According to rev-vdW-DF2//r²SCAN+rVV10, WF6 adsorbed on GaAs(100)-(2×2), ending in As-S pairs (coverage 0.78 per nm², intact) (remark: not checked against measurements; the gap nearly closes, so it's sensitive to the cell and method) has an adsorption energy (negative if bound) of -0.35 eV. At the ωB97M-V//r²SCAN+rVV10 level, SiHCl3 adsorbate on a clean InP(110) substrate (molecular adsorption, coverage 0.68 nm⁻²) (remark: the same calculation in r2SCAN+rVV10 missed its lab check; at best metastable, as a reacted form is lower in r2SCAN+rVV10) shows an adsorption energy (negative if bound) of -0.55 eV. At the rev-vdW-DF2 level, N2H4 adsorbed on Ir(211) precovered with 12.8 F per nm² (1.09 nm² cell) (remark: this method missed its lab check on clean surfaces; the layer rearranges into a higher form than its reference, and a lower one may exist) shows an adsorption energy (negative if bound) of -3.64 eV and a change in adsorption energy from the clean surface (positive if weaker) of -1.56 eV. At the r²SCAN+rVV10//rev-vdW-DF2 level, Ni(tmeda)Cl2 adsorbed on Al/Ni-terminated NiAl(110) precovered with 21.9 Ni per nm² (1.64 nm² cell, tmeda: tetramethylethylenediamine) (remark: the same calculation in rev-vdW-DF2 missed its lab check on clean surfaces; may include the slab's own magnetism; the program warned about an electronic state; an adsorbed state may be short-lived; may be bound too weakly, as this method favours another spin) shows an adsorption energy (negative if bound) of -2.43 eV and a change in adsorption energy from the clean surface (positive if weaker) of -0.99 eV. According to rev-vdW-DF2//r²SCAN+rVV10, trisilylamine adsorbed on bare β-Si3N4(0001) (molecular adsorption, coverage 0.67 nm⁻²) (remark: not checked against measurements; the surface is metastable, as it has a lower form; at best metastable, as a reacted form is lower in r2SCAN+rVV10) has an adsorption energy (negative if bound) of -2.41 eV. According to optB88-vdW//rev-vdW-DF2, AlH(CH3)I adsorbate on Al/Cu-terminated θ-phase CuAl2(101) (remark: the same calculation in rev-vdW-DF2 missed its lab check) has an adsorption energy (negative if bound) of -1.63 eV and a formation energy (against Al(s), CH4(g), HI(g) and H2(g)) of -1.72 eV. According to ωB97M-V//r²SCAN+rVV10, Zr(NMe2)4 adsorbed on Si(111), with one CH3 on each top Si atom (molecular adsorption, coverage 0.87 nm⁻²) (remark: not checked against measurements) has an adsorption energy (negative if bound) of -0.67 eV. At the optB88-vdW//rev-vdW-DF2 level, adsorbed TaBr5 on Si-terminated TaSi2(10-12) carrying 7.9 pre-adsorbed Cl per nm² (simulation cell of 1.53 nm² in the surface plane) (remark: the same calculation in rev-vdW-DF2 missed its lab check on clean surfaces; the surface itself rearranges; the layer rearranges into a lower form than its reference; may include a further rebuilding of the surface) shows an adsorption energy (negative if bound) of -0.66 eV. At the rev-vdW-DF2 level, H2O(ads) on Mo(321) precovered with cyclopentadienyl (Cp) groups at 2.4 per nm² (simulation cell of 1.67 nm² in the surface plane) (remark: this method missed its lab check on clean surfaces; the layer has a lower arrangement that the search missed) shows an adsorption energy (negative if bound) of -0.60 eV. According to r²SCAN+rVV10, Zr(NEtMe)4 adsorbed on Ge(100)-(2×1), with one H on each dimer atom (coverage 0.39 per nm², intact) (remark: not checked against measurements) has an adsorption energy (negative if bound) of -0.74 eV. According to rev-vdW-DF2, SiH2F2 adsorbate on Mo5Si3(110), Si-terminated (remark: this method missed its lab check) has an adsorption energy (negative if bound) of -1.20 eV and a formation energy (against HF(g), SiH4(g) and H2(g)) of -3.67 eV. According to ωB97M-V//r²SCAN+rVV10, TaCl5/m-HfO2(001) (clean surface) (molecular adsorption, coverage 0.95 nm⁻²) (remark: not checked against measurements; the surface is metastable, as it has a lower form; at best metastable, as a reacted form is lower in r2SCAN+rVV10) has an adsorption energy (negative if bound) of -3.71 eV. According to rev-vdW-DF2//r²SCAN+rVV10, BF3 adsorbed on bare In0.5Ga0.5As(110) (coverage 0.69 per nm², intact) (remark: the same calculation in r2SCAN+rVV10 missed its lab check; the alloy is an ordered stand-in) has an adsorption energy (negative if bound) of -0.48 eV. According to r²SCAN+rVV10, CO adsorbed on hydroxylated α-Al2O3(0001), with 5.1 terminal OH and 5.1 bridging OH per nm² (coverage 0.73 per nm², intact) (remark: not checked against measurements) has an adsorption energy (negative if bound) of -0.31 eV. According to HSE06-D3//r²SCAN+rVV10, acetylacetone (enol) adsorbed on α-cristobalite SiO2(101) with 4.9 Cl per nm² (molecular adsorption, coverage 0.61 nm⁻²) (remark: not checked against measurements) has an adsorption energy (negative if bound) of -0.47 eV. According to optB88-vdW//rev-vdW-DF2, Al(EtCp)(CH3CH(CH2)CH3)2* on Al/Ru-terminated RuAl(110) (remark: the same calculation in rev-vdW-DF2 missed its lab check; an adsorbate's ring lies on the surface, and has nearly left its metal; some starts fell apart, so it may be short-lived) has an adsorption energy (negative if bound) of -3.38 eV and a formation energy (against Al(s), CH4(g) and H2(g)) of 8.44 eV. According to RPBE-D3//r²SCAN+rVV10, C2H4/Si0.5Ge0.5(100)-p(2×2), bare surface, buckled dimers (molecular adsorption, coverage 0.82 nm⁻²) (remark: the same calculation in r2SCAN+rVV10 missed its lab check; one random arrangement of the alloy) has an adsorption energy (negative if bound) of -1.23 eV. According to ωB97M-V//r²SCAN+rVV10, pyridine adsorbed on bare anatase TiO2(001) (molecular adsorption, coverage 0.78 nm⁻²) (remark: the real surface's reconstruction is left out; the surface is metastable, as it has a lower form; a bond of the surface opens) has an adsorption energy (negative if bound) of -1.61 eV. According to r²SCAN+rVV10//rev-vdW-DF2, TaI5 adsorbed on Al-terminated Al3Ta(110) precovered with 5.0 C2H5 per nm² (1.4 nm² cell) (remark: the same calculation in rev-vdW-DF2 missed its lab check on clean surfaces) has an adsorption energy (negative if bound) of -0.72 eV. At the r²SCAN+rVV10 level, WF6 adsorbed on 4H-SiC(000-1), with one H on each top C atom (coverage 1.02 per nm², intact) (remark: not checked against measurements; the gap nearly closes, so it's sensitive to the cell and method) shows an adsorption energy (negative if bound) of -0.41 eV. According to RPBE-D3//r²SCAN+rVV10, HNMe2 adsorbed on GaN(10-10), with one F on each top Ga and one H on each top N (coverage 1.01 per nm², intact) (remark: not checked against measurements) has an adsorption energy (negative if bound) of -0.88 eV. According to optB88-vdW//rev-vdW-DF2, Si2H6 on the Ru(0001) surface at a hexafluoroacetylacetonate precoverage of 1.3 nm⁻² (1.59 nm² cell, hfac: hexafluoroacetylacetonate) (remark: the same calculation in rev-vdW-DF2 missed its lab check on clean surfaces; an adsorbed state may be short-lived; only a state on top of the layer, and a chemisorbed one may have been missed; it may split as it lands) has an adsorption energy (negative if bound) of -0.43 eV. According to r²SCAN+rVV10//rev-vdW-DF2, SiH2I2 adsorbed on Si-terminated MnP-type RhSi(011) (axes b < a < c) precovered with 4.4 PF3 per nm² (simulation cell of 1.58 nm² in the surface plane) (remark: the same calculation in rev-vdW-DF2 missed its lab check on clean surfaces) has an adsorption energy (negative if bound) of -0.42 eV. At the rev-vdW-DF2 level, Rh(hfac)(CO)2 adsorbed on Rh(211) precovered with 11.2 B per nm² (1.78 nm² cell, hfac: hexafluoroacetylacetonate) (remark: this method missed its lab check on clean surfaces) shows an adsorption energy (negative if bound) of -3.27 eV. At the rev-vdW-DF2 level, cyclo[C(CH2CH3)CH2CH2CH2CH] adsorbed on Co/Si-terminated CoSi2(110) (remark: this method missed its lab check) shows an adsorption energy (negative if bound) of -1.20 eV and a formation energy (against CH4(g) and H2(g)) of 4.68 eV. According to r²SCAN+rVV10, SiHMe3 adsorbed on fluorinated rutile SnO2(110), with 4.7 terminal F and 4.7 bridging F per nm² (molecular adsorption, coverage 0.78 nm⁻²) (remark: not checked against measurements; depends on the slab's thickness; at best metastable, as a reacted form is lower in r2SCAN+rVV10) has an adsorption energy (negative if bound) of -0.53 eV. According to r²SCAN+rVV10//rev-vdW-DF2, SiH3Cl adsorbed on the CO-precovered (8.6 nm⁻²), Ni/Si-terminated NiSi(111) surface (simulation cell of 1.16 nm² in the surface plane) (remark: the same calculation in rev-vdW-DF2 missed its lab check on clean surfaces; the surface itself rearranges) has an adsorption energy (negative if bound) of -0.43 eV and a change in adsorption energy from the clean surface (positive if weaker) of -0.06 eV. According to ωB97M-V//r²SCAN+rVV10, RuCp2 adsorbed on fluorinated monoclinic ZrO2(001), with 7.5 bridging F per nm² (molecular adsorption, coverage 0.93 nm⁻²) (remark: not checked against measurements) has an adsorption energy (negative if bound) of -0.80 eV. According to r²SCAN+rVV10//rev-vdW-DF2, Al(CH3CH(CH2)CH3)2(CH3) adsorbed on Al-terminated D023-ZrAl3(110) (remark: the same calculation in rev-vdW-DF2 missed its lab check; some starts fell apart, so it may be short-lived) has an adsorption energy (negative if bound) of -1.62 eV and a formation energy (against Al(s), CH4(g) and H2(g)) of 4.96 eV. According to r²SCAN+rVV10//rev-vdW-DF2, SiH2I2 adsorbed on Si-terminated PtSi(011) (axes b < a < c) precovered with 4.4 PF3 per nm² (simulation cell of 1.58 nm² in the surface plane) (remark: the same calculation in rev-vdW-DF2 missed its lab check on clean surfaces; the layer has a lower arrangement that the search missed; the search may have missed a lower arrangement of the layer) has an adsorption energy (negative if bound) of -0.50 eV. At the rev-vdW-DF2 level, Al(N(CH3)2)3 adsorbed on Al/Sc-terminated Al3Sc(111) precovered with 2.5 (Cp) per nm² (simulation cell of 2.03 nm² in the surface plane) (remark: this method missed its lab check on clean surfaces; the surface itself rearranges) shows an adsorption energy (negative if bound) of -1.00 eV and a change in adsorption energy from the clean surface (positive if weaker) of 1.03 eV. At the RPBE//rev-vdW-DF2 level, Al(CH3)3 adsorbed on Al-terminated Ni2Al3(10-11) (remark: the same calculation in rev-vdW-DF2 missed its lab check; some starts fell apart, so it may be short-lived) shows an adsorption energy (negative if bound) of -0.38 eV and a formation energy (against Al(s), CH4(g) and H2(g)) of 1.73 eV.